Computed values

* isolated neutral Re–Pt atom pair, head-on impact, CM-frame energies, lowest electronic state obtained: scalar-relativistic r²SCAN (remark: not checked against measurements; lacks spin-orbit coupling, which matters here) minimum interatomic separation R_min in a collision at 1 eV 1.823 angstrom, minimum interatomic separation R_min in a collision at 3 eV 1.766 angstrom, minimum interatomic separation R_min in a collision at 10 eV 1.638 angstrom, minimum interatomic separation R_min in a collision at 30 eV 1.458 angstrom, minimum interatomic separation R_min in a collision at 100 eV 1.225 angstrom, minimum interatomic separation R_min in a collision at 300 eV 1.002 angstrom
* isolated neutral O–Bi atom pair, head-on impact, CM-frame energies, lowest electronic state obtained: scalar-relativistic Hartree-Fock (remark: not checked against measurements; lacks spin-orbit coupling, which matters here) minimum interatomic separation R_min in a collision at 1 eV 1.700 angstrom, minimum interatomic separation R_min in a collision at 3 eV 1.591 angstrom, minimum interatomic separation R_min in a collision at 10 eV 1.416 angstrom, minimum interatomic separation R_min in a collision at 30 eV 1.223 angstrom, minimum interatomic separation R_min in a collision at 100 eV 0.971 angstrom